Formula	Case	Functional	Remark	Result
gaseous YCl2(NMe2)	name: dichloro(dimethylamido)yttrium	binary-encounter-Bethe (BEB) theory on G0W0 levels//ωB97X-D3(BJ)	not checked against measurements	Maxwellian EII rate coefficient at kT_e = 2 eV 5.8e-16 m³/s; Maxwellian EII rate coefficient at kT_e = 3 eV 4.7e-15 m³/s; Maxwellian EII rate coefficient at kT_e = 5 eV 3e-14 m³/s; Maxwellian EII rate coefficient at kT_e = 10 eV 1.5e-13 m³/s
interstitial O near the interface of SiO2 on Si(001) subjected to 1.5% biaxial compressive strain	0.1 Å into the Si from interface 1, bonded to 2 Si at charge 0, bonded to 2 Si at charge -2	hybrid DFT (HSE06)	one site in one model; its rebonding leaves an atom further out short of a bond; this method missed its lab check	isotropic HFCC (29Si) of the atom with the largest spin population, charge state -1 -343.5 MHz
hydroxylated (101) face of α-cristobalite SiO2 with 4.9 OH nm⁻² present as single silanols	band of the Zr-O stretch of O bonded to Hf and Zr (mixed with the Hf-O stretch of O bonded to Hf and Zr; one mode per cell) at the reacting site after the step Hf-O-H* + ZrCl4 → Hf-O-ZrCl3* + HCl (earlier: HfCl4 binds at O-H and loses Cl as HCl, then H2O replaces the grafted group's Cl with OH, releasing HCl (three times)), 1.6 nm² cell	r²SCAN+rVV10	such values missed their lab check in r2SCAN+rVV10; the product may have lower forms; less sure, as it couples to atoms that were held	harmonic vibrational wavenumber ν̃ 624 cm-1; ν̃_harm with H replaced by ²H 608 cm-1
a single Ti adatom on W(110) under 1.5% of biaxial tension	-	RPBE	the same calculation in r2SCAN+rVV10 missed its lab check on metal adatoms	atomic adsorption energy with respect to the isolated atom (negative means binding) -5.051 eV
V_O filled by one H in amorphous In-Y-O, In:Y = 5:1	charge +1, with H bonded to In at 1.93 Å, In at 2.16 Å, In at 2.29 Å, In at 2.42 Å, and 2.49 Å from the nearest O	DFT (r2SCAN)	a learned potential made the glass; this method's wavenumbers just missed their lab check	highest-frequency H vibrational mode (harmonic) 1287 cm-1; Bader net charge on hydrogen -0.52 e
amorphous InGaZnO4 with 6.9 OH per nm²	band of the bend of OH bonded to Ga (the lower in wavenumber of 2 such; one mode per cell) at the reacting site before the step O-GaMe2* + H2O → O-GaMe(OH)* + CH4 (earlier: GaMe3 binds at O-H and loses Me as CH4), 1.2 nm² cell	DFT (PBEsol)	not checked against measurements; one small patch, and a learned potential made the glass; noisy force constants; rough, from few k-points	total in-plane IR intensity per cell (both components added) 84 km/mol
a-In-Zn-O (cation ratio In:Zn = 2:1)	In atom (bonded to 6 O; 3.71 Å from the defect) at an O vacancy (charge +2; the missing O was bonded to 3 In; nearest metals In at 2.3 Å, In at 2.7 Å, In at 2.8 Å, Zn at 2.9 Å and Zn at 3.0 Å)	DFT (r2SCAN)	not checked against measurements; a learned potential made the glass; includes a lasting rearrangement of the glass; without the cell's charged background, about 0.2 eV higher per unit of positive charge; with the core hole its sign may differ	initial-state In 1s core-level shift (CLS) from the mean In binding energy in the defect-free film -0.11 eV; initial-state In 1s core-level binding energy shift relative to the same atom in the defect-free structure 0.23 eV
3C-gallium phosphide	Li incorporated on the Ga sublattice (Li_Ga), charge -1, spin 1/2, about C3v symmetry, nucleus: P with 3 Ga at 2.34 Å and 1 Li at 2.54 Å, with the most spin	DD-PBE0 on HSE06 geometries	the isotropic part lacks core polarization	³¹P Fermi contact hyperfine constant 97.4 MHz; ³¹P anisotropic hyperfine coupling constant b (A∥ = a + 2b) 129 MHz